Computed values

r2SCAN+rVV10//rev-vdW-DF2 run on CHCNH2(ads) on NiSi(111) with Ni/Si termination (remark: the same calculation in rev-vdW-DF2 missed its lab check) finished: energy of adsorption (negative = exothermic) = -3.56 eV, formation energy taking CH4(g), NH3(g) and H2(g) as reference states = 2.02 eV
ωB97M-V//r2SCAN+rVV10 run on dicobalt hexacarbonyl tert-butylacetylene adsorbed on α-cristobalite SiO2(101) with 4.9 single silanols per nm², coverage 0.61 per nm², intact (remark: the same calculation in r2SCAN+rVV10 missed its lab check) finished: adsorption energy, defined as E(adsorbate/surface) − E(surface) − E(free adsorbate) = -0.88 eV
vdW-DF2 run on SiMe3(OH) adsorbed on bare CoSi2(111), ending in a Si-Co-Si trilayer, coverage 0.91 per nm², intact (remark: not checked against measurements) finished: adsorption energy, defined as E(adsorbate/surface) − E(surface) − E(free adsorbate) = -0.40 eV
rev-vdW-DF2//r2SCAN+rVV10 run on SiMe3(NMe2) adsorbed on bare hexagonal La2O3(0001), coverage 0.83 per nm², intact (remark: not checked against measurements) finished: adsorption energy, defined as E(adsorbate/surface) − E(surface) − E(free adsorbate) = -0.78 eV
optB88-vdW//rev-vdW-DF2 run on NH3(ads) on HfN(100) with Hf/N termination (remark: the same calculation in rev-vdW-DF2 missed its lab check; the program warned about an electronic state) finished: energy of adsorption (negative = exothermic) = -1.11 eV
r2SCAN+rVV10 run on MeCHO adsorbed on β-Si3N4(0001) with 6.0 F and 6.0 NH per nm², coverage 0.67 per nm², intact (remark: not checked against measurements) finished: adsorption energy, defined as E(adsorbate/surface) − E(surface) − E(free adsorbate) = -0.52 eV
optB88-vdW//rev-vdW-DF2 run on (CH3)2NNH2 adsorbed on the Ir (111) facet (remark: the same calculation in rev-vdW-DF2 missed its lab check) finished: energy of adsorption (negative = exothermic) = -1.83 eV, formation energy taking CH4(g), NH3(g) and H2(g) as reference states = 1.55 eV
rev-vdW-DF2//r2SCAN+rVV10 run on atomic N adsorbed on a free sheet of graphene, coverage 0.77 per nm² (remark: not checked against measurements) finished: adsorption energy, defined as E(adsorbate/surface) − E(surface) − E(free adsorbate) = -0.75 eV, adsorption energy E_ads, with ½ E(N2) as the adsorbate reference = 4.40 eV
r2SCAN+rVV10//rev-vdW-DF2 run on adsorbed N2O on a ruthenium (0001) surface already covered with 1.3 ethylbenzene molecules per square nanometer, 1.59 nm² cell, PhEt: ethylbenzene (remark: the same calculation in rev-vdW-DF2 missed its lab check on clean surfaces) finished: energy of adsorption (negative = exothermic) = -1.66 eV
r2SCAN+rVV10//rev-vdW-DF2 run on adsorbed Cl atom on the Si-terminated NbSi2(10-12) surface precovered with 5.2 I atoms/nm², 1.53 nm² cell (remark: the same calculation in rev-vdW-DF2 missed its lab check on clean surfaces) finished: energy of adsorption (negative = exothermic) = -3.60 eV, shift in adsorption energy vs. the clean surface (positive if weaker) = 0.21 eV
r2SCAN+rVV10 run on SiI4 adsorbed on single-layer MoS2 without a substrate, coverage 0.72 per nm², intact (remark: not checked against measurements) finished: adsorption energy, defined as E(adsorbate/surface) − E(surface) − E(free adsorbate) = -0.55 eV
rev-vdW-DF2//r2SCAN+rVV10 run on Sn(NEtMe)4 adsorbed on hydroxylated α-Al2O3(0001), with 15.3 bridging OH per nm², coverage 0.73 per nm², intact (remark: not checked against measurements) finished: adsorption energy, defined as E(adsorbate/surface) − E(surface) − E(free adsorbate) = -0.94 eV
rev-vdW-DF2 run on CF4 on O-terminated TiN(111), with 1 ML O in the next-layer N sites and 1/3 of the O atoms capped by H, coverage 1.08 per nm², intact (remark: not checked against measurements; an idealized termination) finished: adsorption energy, defined as E(adsorbate/surface) − E(surface) − E(free adsorbate) = -0.21 eV
RPBE//rev-vdW-DF2 run on CH3CHNCH3(ads) on RhAl(110) with Al/Rh termination (remark: the same calculation in rev-vdW-DF2 missed its lab check) finished: energy of adsorption (negative = exothermic) = 0.05 eV, formation energy taking CH4(g), NH3(g) and H2(g) as reference states = 3.86 eV
HSE06-D3//r2SCAN+rVV10 run on SiH4 adsorbate on monoclinic ZrO2(001) bearing 7.5 bridging F per nm² from fluorination, coverage 0.93 per nm², intact (remark: not checked against measurements) finished: adsorption energy, defined as E(adsorbate/surface) − E(surface) − E(free adsorbate) = -0.48 eV
RPBE//rev-vdW-DF2 run on Al(pentane-2,4-dionato)Cl2 adsorbate on IrAl(110) with mixed Al/Ir termination, acac: acetylacetonate (remark: the same calculation in rev-vdW-DF2 missed its lab check; some starts fell apart, so it may be short-lived) finished: energy of adsorption (negative = exothermic) = 0.53 eV, formation energy E_f with respect to solid aluminum and gaseous CH4, H2O, HCl and H2 = 2.77 eV